Crystal & Case & Functional & Remark & Result \\
\hline
HCOOH* → CHOH* + O* on Ru(0001) at a MeCp precoverage of 1.9 nm⁻² & A = 1.59 nm² & harmonic transition-state theory on r²SCAN+rVV10//rev-vdW-DF2 & the same calculation in rev-vdW-DF2 missed its lab check on clean surfaces' barriers; an adsorbed state may be short-lived & log₁₀(k_−1/s⁻¹), reverse step, per site with θ = 1 for each reacting adsorbate, T = 300 °C 0.8 \\
reaction Pt(CH3)3(Cp)* → Pt(CH2)(CH3)2(Cp)* + H* on Pt(111) & - & harmonic transition-state theory on RPBE//rev-vdW-DF2 & an adsorbate's ring lies on the surface, and has nearly left its metal & log₁₀(k_−1/s⁻¹), reverse step, per site with θ = 1 for each reacting adsorbate, T = 300 °C 2.2 \\
reaction Si2H6* → 2 SiH3* on Si-terminated IrSi(011) (axes b < a < c) precovered with 2.5 CH2CHCH2 per nm² & A = 1.57 nm² & harmonic transition-state theory on RPBE//rev-vdW-DF2 & the path may rise further; only an estimate, as no saddle converged & log₁₀(k_−1/s⁻¹), reverse step, per site with θ = 1 for each reacting adsorbate, T = 300 °C -12.5 \\
Al(acac)(CH$_3$)$_2$* → Al(acac)(CH$_3$)* + CH$_3$* step on rhodium (100) & acac: acetylacetonate & harmonic transition-state theory on RPBE//rev-vdW-DF2 & - & log₁₀(k_−1/s⁻¹), reverse step, per site with θ = 1 for each reacting adsorbate, T = 300 °C 3.7; log10 of the reactive sticking coefficient at 300 °C -12.1 \\
the reaction Si3H8* → SiH3SiH2* + SiH3* on Si-terminated CoSi2(111) precovered with 1.3 iPr-amd per nm² & 1.49 nm² cell, iPr-amd: N,N'-diisopropylacetamidinate & harmonic transition-state theory on RPBE//rev-vdW-DF2 & a lower path, on which other bonds change too, may exist; only an estimate, as no saddle converged & log₁₀(k_−1/s⁻¹), reverse step, per site with θ = 1 for each reacting adsorbate, T = 300 °C 0.7; log10(reaction probability per collision from the gas) at 300 °C, site blocking by the layer ignored -21.4 \\
reaction Ni(tmeda)Cl* + AlH(CH3)2Cl* → NiH(tmeda)Cl* + Al(CH3)2Cl* on Al-terminated NiAl(100) & tmeda: tetramethylethylenediamine & harmonic transition-state theory on r²SCAN+rVV10//rev-vdW-DF2 & the same calculation in rev-vdW-DF2 missed its lab check on barriers; the barrier may be far too high, as the path may not begin at the reactant's lowest pose; no saddle, as the path falls straight to the products & log₁₀(k_−1/s⁻¹), reverse step, per site with θ = 1 for each reacting adsorbate, T = 300 °C 6.8 \\
the reaction CH3CH2I* → CH3CHI* + H* on Mo(110) precovered with 10.7 O per nm² & 1.12 nm² cell & harmonic transition-state theory on r²SCAN+rVV10//rev-vdW-DF2 & the same calculation in rev-vdW-DF2 missed its lab check on clean surfaces' barriers; the layer rearranges into a higher form than its reference, and a lower one may exist; an adsorbed state may be short-lived; the layer rearranges into a lower form than its reference; the layer has a lower arrangement that the search missed; further bonds break past the saddle & log₁₀(k_−1/s⁻¹), reverse step, per site with θ = 1 for each reacting adsorbate, T = 300 °C 4.9 \\
the reaction Zn(C2H5)Cl* → Zn(C2H5)* + Cl* on Co(0001) & - & harmonic transition-state theory on rev-vdW-DF2 & this method missed its lab check on barriers; no saddle, as the path falls straight to the products; a reactant or product has no intact minimum & log₁₀(k_−1/s⁻¹), reverse step, per site with θ = 1 for each reacting adsorbate, T = 300 °C 3.7 \\
splitting of surface-bound Ru(CH$_3$C(CH$_2$)CH$_3$)Cl(CO)$_3$ into RuCl(CO)$_3$ and CH$_3$C(CH$_2$)CH$_3$ adsorbates on the aluminum/ruthenium-terminated (110) face of RuAl & - & harmonic transition-state theory on RPBE//rev-vdW-DF2 & the barrier may be far too high, as the path may not begin at the reactant's lowest pose & log₁₀(k_−1/s⁻¹), reverse step, per site with θ = 1 for each reacting adsorbate, T = 300 °C 6.4 \\
step Si$_3$H$_8$* → SiH$_3$SiHSiH$_3$* + H* on Cp-precovered CoSi(100) (Co/Si termination, 1.9 Cp nm⁻²) & A = 1.56 nm² & harmonic transition-state theory on RPBE//rev-vdW-DF2 & - & log₁₀(k_−1/s⁻¹), reverse step, per site with θ = 1 for each reacting adsorbate, T = 300 °C 6.3; log10(reaction probability per collision from the gas) at 300 °C, site blocking by the layer ignored 0.0 \\
reaction TiCpCl3* + SiI3* → TiCpCl2* + SiClI3* on Si/Ti-terminated Ti5Si3(0001) & - & harmonic transition-state theory on rev-vdW-DF2 & this method missed its lab check on barriers; the program warned about an electronic state; an adsorbate's ring lies on the surface, and has nearly left its metal; an adsorbed state has a lower form, perhaps behind a barrier; a pose with a barely broken bond is lower; the path may rise further; a much lower path may exist; only an estimate, as no saddle converged; further bonds break past the saddle & log₁₀(k_−1/s⁻¹), reverse step, per site with θ = 1 for each reacting adsorbate, T = 300 °C 2.2 \\
the reaction Ir(CH2CHCH2)(CO)3* → Ir(CH2CHCH)(CO)3* + H* on Ir(111) & - & harmonic transition-state theory on RPBE//rev-vdW-DF2 & the barrier may be far too high, as the path may not begin at the reactant's lowest pose; it probably has a faster way to split & log₁₀(k_−1/s⁻¹), reverse step, per site with θ = 1 for each reacting adsorbate, T = 300 °C 6.5; log10 of the reactive sticking coefficient at 300 °C 0.0 \\
cyclo[CH(SiH)CHCHCHCH](ads) → cyclo[CH(Si)CHCHCHCH](ads) + H(ads) on Ni/Si-terminated NiSi(010), axes ordered b < a < c & - & harmonic transition-state theory on RPBE//rev-vdW-DF2 & - & log₁₀(k_−1/s⁻¹), reverse step, per site with θ = 1 for each reacting adsorbate, T = 300 °C 8.7 \\
SiH$_3$CH$_3$* → CH$_3$* + SiH$_3$* on C54-TiSi$_2$(111) (Si-terminated) with 4.4 CH$_3$CH(CH$_3$)O/nm² preadsorbed & A = 1.36 nm² & harmonic transition-state theory on RPBE//rev-vdW-DF2 & the surface itself rearranges; the layer rearranges into a higher form than its reference, and a lower one may exist; an adsorbed state may be short-lived; the layer has a lower arrangement that the search missed; counts from the reactant's rearranged layer; the top may be too high, as its layer is in a higher form than the reactant's; the search may have missed a lower arrangement of the layer & log₁₀(k_−1/s⁻¹), reverse step, per site with θ = 1 for each reacting adsorbate, T = 300 °C 11.6 \\
fragmentation of adsorbed SiF$_4$ into adsorbed SiF$_3$ and one fluorine adatom on the Si-terminated (112) face of tetragonal WSi$_2$ with silicon predeposited at an areal density of 14.5 atoms/nm² & A = 1.24 nm² & harmonic transition-state theory on RPBE//rev-vdW-DF2 & the surface itself rearranges; an adsorbed state may be short-lived; the barrier may be far too high, as the path may not begin at the reactant's lowest pose; the search may have missed a lower arrangement of the layer; DFT didn't follow the whole path & log₁₀(k_−1/s⁻¹), reverse step, per site with θ = 1 for each reacting adsorbate, T = 300 °C -4.1 \\
I loss from SiH$_2$I$_2$* to give SiH$_2$I* and I* on the Si-terminated (112) facet of tetragonal-phase MoSi$_2$ already carrying 14.5 F adatoms per nm² & A = 1.24 nm² & harmonic transition-state theory on optB88-vdW//rev-vdW-DF2 & the same calculation in rev-vdW-DF2 missed its lab check on clean surfaces' barriers; the surface itself rearranges; the layer rearranges into a higher form than its reference, and a lower one may exist; the layer has a lower arrangement that the search missed; may include a further rebuilding of the surface; only an estimate, as no saddle converged & log₁₀(k_−1/s⁻¹), reverse step, per site with θ = 1 for each reacting adsorbate, T = 300 °C -25.9 \\
the reaction CuI* + Al* → AlI* + Cu* on Al-terminated θ-CuAl2(001) precovered with 15.7 Al per nm² & 1.46 nm² cell & harmonic transition-state theory on RPBE//rev-vdW-DF2 & the surface itself rearranges; an adsorbed state may be short-lived; the barrier may be too low, as DFT didn't follow the whole path; DFT didn't follow the whole path & log₁₀(k_−1/s⁻¹), reverse step, per site with θ = 1 for each reacting adsorbate, T = 300 °C 6.0 \\
SiH$_3$Cl(ad) → SiH$_3$(ad) + Cl(ad) on RuSi(110) (CsCl prototype, Ru/Si-terminated) with PF$_3$ precoverage 3.1 nm⁻² & A = 0.97 nm² & harmonic transition-state theory on r²SCAN+rVV10//rev-vdW-DF2 & the same calculation in rev-vdW-DF2 missed its lab check on clean surfaces' barriers; the barrier may be too high, as the path starts above the reactants' lowest state & log₁₀(k_−1/s⁻¹), reverse step, per site with θ = 1 for each reacting adsorbate, T = 300 °C 6.0; log10(reaction probability per collision from the gas) at 300 °C, site blocking by the layer ignored 0.0 \\
COH* dissociation into OH* and C* on Si-terminated HfSi(210), cell axes b < c < a & - & harmonic transition-state theory on r²SCAN+rVV10//rev-vdW-DF2 & the same calculation in rev-vdW-DF2 missed its lab check on barriers; the surface itself rearranges & log₁₀(k_−1/s⁻¹), reverse step, per site with θ = 1 for each reacting adsorbate, T = 300 °C -2.7 \\
the reaction Ni(tmeda)Cl* + Al(CH3)3Cl* → Ni(tmeda)(CH3)Cl* + Al(CH3)2Cl* on Al-terminated Ni2Al3(10-11) & tmeda: tetramethylethylenediamine & harmonic transition-state theory on optB88-vdW//rev-vdW-DF2 & the same calculation in rev-vdW-DF2 missed its lab check on barriers; a bond is so stretched that an adsorbate may be little more than its pieces & log₁₀(k_−1/s⁻¹), reverse step, per site with θ = 1 for each reacting adsorbate, T = 300 °C 4.0 \\
reaction SiH$_4$* + F* → SiH$_3$* + HF* on Si-terminated NbSi$_2$(10$\bar{1}$2) precovered with 16.3 F per nm² & A = 1.53 nm² & harmonic transition-state theory on rev-vdW-DF2 & this method missed its lab check on clean surfaces' barriers; the surface itself rearranges; the layer rearranges into a higher form than its reference, and a lower one may exist; the layer has a lower arrangement that the search missed; may include a further rebuilding of the surface; only an estimate, as no saddle converged & log₁₀(k_−1/s⁻¹), reverse step, per site with θ = 1 for each reacting adsorbate, T = 300 °C 2.0 \\
the reaction Hf(NH2)CpCl3* → Hf(HCl)Cp(NH)Cl2* on Hf/N-terminated HfN(100) & - & harmonic transition-state theory on optB88-vdW//rev-vdW-DF2 & the same calculation in rev-vdW-DF2 missed its lab check on barriers; an adsorbate's ring lies on the surface, and has nearly left its metal; the path's real top is probably higher; probably too high; only an estimate, as no saddle converged & lg(k$_{rev}$/s⁻¹) at 300 °C 5.2 \\
reaction Si3H8* → SiH3SiHSiH3* + H* on Si-terminated MnP-type RhSi(011) (axes b < a < c) precovered with 4.4 PF3 per nm² & A = 1.58 nm² & harmonic transition-state theory on RPBE//rev-vdW-DF2 & an adsorbed state may be short-lived & log₁₀(k_−1/s⁻¹), reverse step, per site with θ = 1 for each reacting adsorbate, T = 300 °C 10.9 \\
reaction AlCpI* → Al(Cp)* + I* on Al/Cu-terminated η2-CuAl(001) (axes b < c < a) & - & harmonic transition-state theory on optB88-vdW//rev-vdW-DF2 & the same calculation in rev-vdW-DF2 missed its lab check on barriers & log₁₀(k_−1/s⁻¹), reverse step, per site with θ = 1 for each reacting adsorbate, T = 300 °C 8.8 \\